Compound; Symmetry; System; Functional; Electron affinity χ [eV]
tetragonal CdSnWO6; P4_2nm; (1 0 0) facet, film 9.7 angstroms in thickness; DFT (PBEsol); 5.29
CsLaTe2; R3m; (11-20) surface, 4.7 Å film; PBEsol+D3(BJ); 2.39
tetragonal K2NaNbSe4; I-42m; (1 0 0) facet, film 12.0 angstroms in thickness; DFT-LDA; 4.22
monoclinic BaCuCoF6; C2; (1 0 0) facet, film 11.2 angstroms in thickness; HSE06 hybrid DFT; 4.97